Computed values

model SiOCH: methylated a-SiO2, 2.8 Si-CH3 nm⁻², 1.4 OH nm⁻², reaction O-H* + SiH3Cl → O-SiH2Cl* + H2, 1.45 nm² surface unit cell, gas-phase pressure of 10 Pa / transition-state theory on HSE06-D3(BJ)//r²SCAN+rVV10 (remark: r2SCAN+rVV10 missed its lab check on sticking probabilities; one patch of a glass that a learned potential made; the slab may have a lower form; with estimated vibrations) / log10 of the net turnover frequency in s⁻¹ at 150 °C, neglecting competing reactions: -11.6 / log10 of the net turnover frequency in s⁻¹ at 250 °C, neglecting competing reactions: -9.3 / log10 of the net turnover frequency in s⁻¹ at 350 °C, neglecting competing reactions: -7.7 / log10 of the net turnover frequency in s⁻¹ at 450 °C, neglecting competing reactions: -6.6